Computed values

Calculations on a surface Ru atom (bonded to 9 Ru, and to C of the adsorbate; 1.2 Å below the adsorbate-free surface's top heavy atom) beside reacted ZnMe2 (split into CH3Zn (on Ru) and CH3 (on Ru)) on (2×2)-O/Ru(0001) (0.25 ML, hcp hollow) (θ = 0.99 nm⁻²) with r2SCAN on r2SCAN+rVV10 geometries (remark: other products may be lower) yield an atoms-in-molecules (AIM) charge on Ru in the ground state of 0.14 e and a Bader charge on Ru in the core-hole state, including the charge of the hole of -0.20 e.